According to ωB97M-V//ωB97X-D3(BJ), gaseous GaHBr (name: bromohydridogallium) has a Ga 4p share of the orbital emptied by vertical ionization of 31 %, a Ga 4s share of the orbital emptied by vertical ionization of 28 %, a Br 4p share of the orbital emptied by vertical ionization of 19 %, a H 1s share of the orbital emptied by vertical ionization of 15 %, a share of the orbital emptied by vertical ionization that lies outside the free atoms' occupied shells of 7 % and a root-mean-square radius of the orbital emptied by vertical ionization of 1.9 Å.